At the DFT (PBEsol) level, rhodium cluster (n = 3) on a bare alpha-phase Al2O3(0001) substrate (adsorption only, no surface reaction) (remark: the same calculation in r2SCAN+rVV10 missed its lab check; the flat form isn't level) shows an energy of the heaped or upright form less the flat-lying form of 0.04 eV.
At the HSE06 on r2SCAN+rVV10 geometries level, tetragonal (P42/nmc) ZrO2 co-doped with Gd on 12.5% and Ti on 6.25% of the cation sites, with compensating vacancies on 3.12% of the O sites (fully relaxed, single Zr26Gd4Ti2O62 SQS) (remark: not checked against measurements; the polar phase is strongly distorted; 4f levels left out) shows a highest filled level relative to the polar Pca21 phase's (aligned at the anions) of -0.10 eV and a lowest empty level relative to the polar Pca21 phase's (aligned at the anions) of 0.32 eV.
At the HSE06-D3//r2SCAN+rVV10 level, Ta(NMe2)5 adsorbed on hydroxylated rutile SnO2(110), with 4.7 terminal OH and 4.7 bridging OH per nm² (molecular adsorption, coverage 0.78 nm⁻²) (remark: not checked against measurements; the program warned about an electronic state; the gap nearly closes, so it's sensitive to the cell and method; depends on the slab's thickness) shows an adsorption energy (negative if bound) of -0.90 eV.
According to HSE06 hybrid DFT, wurtzite-type BeO with magnesium substituted on 8.33% of the cation sites (zero pressure, one Be44Mg4O48 SQS, single-domain state) (remark: not checked against measurements) has a piezoelectric constant d33 of 2.1 pm/V, a piezoelectric constant d31 of -0.9 pm/V, a piezoelectric constant d15 of -0.6 pm/V and a piezoelectric constant d33,f of a clamped film (along c) of 1.59 pm/V.
According to r2SCAN meta-GGA, substitutional Li in diamond (carbon) (remark: this charge state isn't settled) has a Bader charge of the Li atom (defect charge 0) of 0.80 e and a Bader charge of the Li atom (defect charge -1) of 0.78 e.
At the HSE06 on r2SCAN geometries level, an O atom (bonded to 1 In and 2 Ga; 3.11 Å from the defect) at interstitial H (charge -1; as H on metal; nearest metals In at 1.9 Å, In at 2.3 Å, In at 2.7 Å, In at 3.2 Å and Ga at 3.4 Å) in a-InGaO (In:Ga = 1:1) (remark: such values missed their lab check; a learned potential made the glass; usually not the lowest form at this charge) shows a quadrupole coupling C_Q of ¹⁷O of 6.60 MHz.
At the HSE06 hybrid DFT level, a Zn vacancy with added H near the interface of amorphous Al2O3 on amorphous InGaZn4O7 (2.4 Å into the amorphous InGaZn4O7 from interface 1) (remark: one site in one model; this method missed its lab check) shows a transition level above valence band of amorphous InGaZn4O7 (+1/-1) of 1.05 eV.
At the r2SCAN meta-GGA level, As on Si's site next to interstitial O in diamond cubic Si (space group Fd-3m) (charge +1) (remark: such values missed their lab check; one k-point can split like atoms by about 0.3 eV; the frozen core may make Si's shifts 10 to 20% too large) shows an initial-state Si 2p binding-energy shift from the perfect crystal (one atom 3.6 Å from the defect's centre, the higher in value of 2 sorts there) of 0.72 eV, an initial-state Si 2p binding-energy shift from the perfect crystal (mean over 2 atoms 3.8 Å from the defect's centre) of 0.05 eV, an initial-state Si 2p binding-energy shift from the perfect crystal (mean over 2 atoms 4.5 Å from the defect's centre) of 0.32 eV, an initial-state Si 2p binding-energy shift from the perfect crystal (one atom 4.7 Å from the defect's centre) of 0.06 eV, an initial-state Si 2p binding-energy shift from the perfect crystal (one atom 4.8 Å from the defect's centre) of 0.34 eV and an initial-state Si 2p binding-energy shift from the perfect crystal (one atom 5.2 Å from the defect's centre) of 0.25 eV.
At the B2GP-PLYP-D3(BJ)//ωB97X-D3(BJ) level, the gas-phase dissociative ionization e⁻ + SnMe3(iPr) → SnMe3 + iPr⁺ + 2 e⁻ (remark: not checked against measurements) shows a thermochemical threshold energy at 0 K of 9.98 eV.
According to binary-encounter-Bethe (BEB) theory on Hartree-Fock orbitals with an ωB97M-V threshold, gaseous HfCp2Me2 (name: bis(cyclopentadienyl)dimethylhafnium) (remark: not checked against measurements; its ionization threshold is unsure; Hartree-Fock's electronic state may differ from DFT's) has a total electron-impact ionization cross section at 70 eV of 31.6 Å², a total electron-impact ionization cross section at 100 eV of 30.6 Å², a total electron-impact ionization cross section at 200 eV of 24.2 Å², a total electron-impact ionization cross section at 500 eV of 14.1 Å² and a total electron-impact ionization cross section at 1000 eV of 8.53 Å².
According to transition-state theory on r2SCAN+rVV10, the reaction SiH2I2 → SiH2I* + I* at a full inhibitor layer of (dimethylamino)trimethylsilane (bound by SiMe3(NMe2) → SiC5H14N* + ½ H2; 2.0 per nm²), less one molecule per cell, on clean W(110) (at a gas pressure of 10 Pa, in a 1.48 nm² simulation cell) (remark: not checked against measurements; an upper limit; other bonds change too; with estimated vibrations) has a log10 of the net rate per site in s⁻¹, ignoring competing reactions (250 °C) of 4.1, a log10 of the net rate per site in s⁻¹, ignoring competing reactions (400 °C) of 4.1 and a log10 of the net rate per site in s⁻¹, ignoring competing reactions (550 °C) of 4.0.
According to HSE06 + Boltzmann transport with a constant mean free path, LuAgSn (space group P63mc) (crystal structure from r2SCAN) (remark: the same calculation in r2SCAN missed its lab check; the mean Hall coefficient's sign depends on the scattering that is assumed; so anisotropic that a polycrystal's value can lie far from the mean) has an ordinary weak-field Hall coefficient at 295 K (negative if electron-like) (field along a) of -20.5 ×10⁻¹⁰ m³/C, an ordinary weak-field Hall coefficient at 295 K (negative if electron-like) (field along c) of -0.228 ×10⁻¹⁰ m³/C and an ordinary weak-field Hall coefficient at 295 K (negative if electron-like) (averaged over directions) of -13.7 ×10⁻¹⁰ m³/C.
At the HSE06 hybrid DFT level, Ti_ad on free-standing ML 2H-WS2 at 4% tensile biaxial strain (remark: a charge is only barely stable) shows a highest stable charge of 2 e and a lowest stable charge of 0.00 e.
According to DFT (PBEsol), wurtzite GaN with In on 33.3% of the cation sites ((0001) film at 0% biaxial strain, one quasi-random Ga32In16N48 cell, single domain) (remark: not checked against measurements) has an elastic constant C11 of 288 GPa, an elastic constant C12 of 119 GPa, an elastic constant C13 of 94 GPa, an elastic constant C33 of 313 GPa and an elastic constant C44 of 73 GPa.
At the LAK on r2SCAN geometries level, an O atom (bonded to 2 In, 1 Ga and 1 Zn at 2.04 to 2.15 Å) in amorphous In-Ga-Zn oxide (In:Ga:Zn = 2:2:1) (defect-free, quenched sample 1) (remark: such values missed their lab check; a learned potential made the glass; the sign means little, as η is near 1) shows a quadrupole coupling C_Q of ¹⁷O of 3.02 MHz.
At the r2SCAN meta-GGA level, slip by 1/6[11-2] on (111) in TiAl (space group P4/mmm) (under 3% compressive strain along the plane's normal, counting the work against that constant stress) (remark: not checked against measurements) shows a greatest restoring stress (relaxed only along the normal) of 6.45 GPa.
At the PBE0-D3(BJ)//ωB97X-D3(BJ) level, the gas-phase ion-pair formation e⁻ + Ru(allyl)Cl(CO)3 → Ru(allyl)(CO)3⁺ + Cl⁻ + e⁻ (remark: not checked against measurements) shows a thermochemical threshold energy at 0 K of 6.70 eV.
At the B3LYP-D4/C-PCM level, the third transition state (TS3) on the pathway in which OH⁻ attacks GeCl2(OH)-OGeH3 (a cluster representing GeO2) in water and cleaves its Ge–O bond (3 further explicit waters, etchant at 1 mol/L, associative path; at this point: 3 H transfers) shows a Ge-O distance (bond to the leaving group) of 1.861 Å and a magnitude of the imaginary frequency of 682 cm-1.
At the ωB97M-V//ωB97X-D3(BJ) level, the gas-phase dissociation BMe(PH3) → BMe + PH3 (remark: not checked against measurements; a ground state's spin is unsure) shows a bond dissociation energy at 0 K of 0.00 eV.
At the r2SCAN ΔSCF on r2SCAN+rVV10 geometries level, a surface Ru atom (bonded to 6 Al and 4 Ru, and to N and Si of the adsorbate; 0.2 Å above the adsorbate-free surface's top heavy atom; one of 2 alike) beside intact adsorbed SiH2(NMe2)2 on clean RuAl(110) slab (adsorption density 1.00 nm⁻²) (remark: its lab check passed, but had no case like this; at best metastable, as a reacted form is lower) shows a core-level Ru 3d5/2 binding-energy shift (relative to the substrate's own line) of 0.36 eV, an initial-state part of the Ru 3d5/2 shift (relative to the substrate's own line) of 0.43 eV and a final-state (screening) part of the Ru 3d5/2 shift (relative to the substrate's own line) of -0.07 eV.
At the HSE06 on r2SCAN+rVV10 geometries level, Hf0.5Zr0.5O2:Sn (Pca2₁, Sn on 12.5% of cation sites) (fully relaxed, single Hf14Zr14Sn4O64 SQS) (remark: not checked against measurements) shows a calculated band gap (counting any defect levels) of 5.4 eV.
At the B2GP-PLYP-D3(BJ)//ωB97X-D3(BJ) level, the gas-phase dissociative electron attachment e⁻ + Hf(MeCp)(NMe2)3 → Hf(NMe2)3 + MeCp⁻ (remark: not checked against measurements) shows a thermochemical threshold energy at 0 K of 2.83 eV.
According to CCSD(T)//ωB97X-D3(BJ), the gas-phase dissociative ionization e⁻ + HNMe2 → NHMe⁺ (rearranged) + CH3 + 2 e⁻ (parent molecule: dimethylamine) has a thermochemical threshold energy at 0 K of 9.36 eV.
According to ωB97M-V//ωB97X-D3(BJ), the gas-phase dissociation SiH2 → SiH + H (remark: not checked against measurements) has a bond dissociation energy at 0 K of 3.28 eV.
According to DD-PBE0, substitutional N at the O site in a-InGaZnO with In:Ga:Zn = 1:1:4 (O position with first-shell Ga at 1.84, 1.88 Å and Zn at 2.02, 2.25 Å in the undefected host, EF at the CB minimum, (1/2)N2 and (1/2)O2 as energy references) (remark: a learned potential made the glass; not checked against measurements, and a related check on crystals missed; one site in one model) has a formation energy (charge +1) of 5.46 eV.
At the HSE06 hybrid DFT level, a Pt atom occupying a Si lattice site in low quartz (silicon(IV) oxide) (charge 0, spin 1, about C2 symmetry, nucleus: O with 1 Si at 1.62 Å and 1 Pt at 1.87 Å, 1.87 Å from the atom with the most spin, mean of 2 alike) shows an isotropic ¹⁷O hyperfine coupling a of -11.9 MHz, an axial ¹⁷O hyperfine coupling b (A∥ = a + 2b) of -18.2 MHz, a quadrupole coupling eQVzz/h of ¹⁷O of -6.12 MHz, a field-gradient asymmetry η of 0.79, a net spin on the atom (in its Voronoi cell) of 0.225 electrons and a net s spin on the atom (in its PAW sphere) of 0.004 electrons.
At the DFT (PBEsol) level, substitutional Cl in metallic silver (space group Fm-3m) (remark: not checked against measurements) shows a formation energy relative to that of Cl's most stable site of 0.00 eV.
At the PBEsol (partly with r2SCAN force constants) + T-matrix and Boltzmann transport level, a Ni atom occupying a Ga lattice site in zinc-blende gallium monoarsenide (q = -1, 2S = 2, no scattering by free electrons or holes) (remark: the same calculation in r2SCAN missed its lab check on dopants that give free carriers; the defect's scattering is probably a little low; leaves out scattering by the defect's spin or reorientation; from a small supercell, whose images affect the defect strongly; sensitive to a small gap between the defect's levels) shows a lattice thermal conductivity at 300 K (1e17 defects/cm³) of 35.8 W/(m K), a lattice thermal conductivity at 300 K (1e18 defects/cm³) of 34.6 W/(m K), a lattice thermal conductivity at 300 K (1e19 defects/cm³) of 28.9 W/(m K), a lattice thermal conductivity at 300 K (1e20 defects/cm³) of 17.6 W/(m K) and a lattice thermal conductivity at 300 K (1e21 defects/cm³) of 7.48 W/(m K).
According to DLPNO-CCSD(T)/CBS//B3LYP-D4 plus ωB97M-V/SMD solvation, the aqueous cleavage of the Si-H bond of SiH(SiH3)2-H (a cluster model of silicon) by acid hydrolysis with H3O⁺ (3 additional explicit water molecules, 1 M etchant, direct pathway without adduct formation) (remark: this method missed its lab check; the change with temperature is unreliable; probably too high, as the hydronium must stay beside the bond) has a log10 of the Eyring rate per bond in s⁻¹ (80 °C, 1 mol/L of etchant) of -10.9 and a log10 of the Eyring rate per bond in s⁻¹ (160 °C, 1 mol/L of etchant) of -8.2.
At the r2SCAN+rVV10 level, the reaction [C4H10O3P]* + Ru(tmm)(CO)3 → [C4H10O3P]Ru(tmm)(CO)2* + CO (Ru(tmm)(CO)3 = tricarbonyl(trimethylenemethane)ruthenium) at a full inhibitor layer of butylphosphonic acid (bound by BuPO3H2 → PC4H10O3* + ½ H2; 5.4 per nm²), less one molecule per cell, on clean Cu(111) (supercell area of 1.48 nm²) (remark: not checked against measurements; the reference layer relaxed to a lower form) shows a reaction energy (from the separated reactants to the separated products) of 3.02 eV.
According to ωB97X-D3(BJ), gaseous SnMe2F2⁺ (doublet, cation of: difluorodimethyltin) has a zero-point energy of 2.019 eV.
At the G₀W₀@r2SCAN + r2SCAN relaxation energies level, the Mo interstitial in zinc-blende aluminum monophosphide (space group F-43m) (remark: a lower state may be missing; less sure for a partly filled d or f shell; not converged with the cell's size; not checked against measurements) shows a transition level above valence band (+1/0) of 1.42 eV.